Simulation summary

When In3AsSb2 [Pmm2] is calculated with AM05 (remark: doubtful: it includes the strain energy of another functional's geometry), the ΔEf is -0.12 eV/atom.
We ran PET-MAD-S 1.6 (machine-learned potential) on Sn9Si [R3m] (+1% biaxial strain in the (0001) plane) (remark: without LO-TO splitting) and found that its highest-frequency Γ mode without LO–TO splitting is 311 cm-1.
When Au4H4SeS3 [Cm] (biaxially strained by -2.4% in the (100) plane) is calculated with HSE06+D3(BJ), the calculated band gap is 2.08 eV.
We ran PET-OMAD-S+D3(BJ) (machine-learned potential) on InGaTe2 [Cm] (remark: doubtful: it relaxed to a cell whose proportions differ from the given one's by over 8%) and found that its ΔEf is -0.24 eV/atom.
When GeS2 [Pnnm] (cell parameters taken from PbS2) is calculated with HSE, the calculated band gap is 1.18 eV. When unstrained GeS2 (amorphous) is measured, the optical gap is 3.07 eV (298 K, Tauc gap).
We ran HSE on Fe2Pt3Mn [C2/m] (remark: not the ground state) and found that its calculated band gap is 0.00 eV.
We ran HSE on Ti3WC3N [R3m] and found that its density of electronic states g(E) within roughly 0.2 eV on either side of the Fermi level is 0.284 states/eV per atom.
We ran r2SCAN+D3(BJ) on HfSn4S3Se7 [P3m1] and found that its cell length a is 3.761 angstrom, its cell parameter along the c axis is 30.70 angstrom, its D_calc is 5.752 g/cm³ and its mean NN distance is 2.652 angstrom.